Within HSE06, MgTi₂Cu₃ (P4/mmm, tetragonal) is found to have an electronic DOS in a window of about ±0.2 eV centered on the Fermi energy of 0.468 states/eV per atom, a spin polarization P close to the Fermi level of -3.98 % and a maximum spin magnetic moment on a single atom of 0.817 Bohr magnetons.